tetragonal Na₂ZnSiSe₄ [No. 82], 2 GPa by TASK → electron effective mass 1.50 mₑ